First-principles data

tetragonal scheelite BiVO4 (I4_1/a); HSE; computed max. energy gap near E_F 3.289 eV; computed energy separation between the highest filled and lowest empty states 3.289 eV
MgB2S4 (I4/m); HISS; computed bandgap 3.62 eV
K2CdPbO4 (P2/m), neutral vacant K site (Va_K) (site 1 of 2), supercell of 32 atoms; B3LYP; computed max. energy gap near E_F 1.281 eV; computed energy separation between the highest filled and lowest empty states 0.795 eV; M_tot per cell 1 μ_B; highest spin magnetic moment among all atomic sites 0.199 μ_B
Na4Li4HfSnO8 (P-1); MACE-MPA-0 (machine-learned potential); shear modulus (VRH average) 39.56 GPa; Hill-averaged Young's modulus 98.01 GPa; maximum zone-centre vibrational frequency of the computational cell 604.2 1/cm; Poisson's ratio from the Hill-averaged bulk and shear moduli 0.239; longitudinal wave speed c_L in a polycrystal 5.348 km/s; isotropic aggregate V_S 3.133 km/s